DFT results

crystal; space group; system; method; result
B1 PbS; -; biaxial ε_∥ = -1.5%, (001) plane; DFT (PBEsol); "energy relative to the unstrained cell 6.339 meV/atom; mean in-plane stress, positive in tension -2.676 GPa"
Ti2CSn MAX phase; P63/mmc; +1% uniaxial strain along [0001]; PET-OMat-S (machine-learned potential); "energy relative to the unstrained cell 1.052 meV/atom; uniaxial stress, positive in tension 2.285 GPa"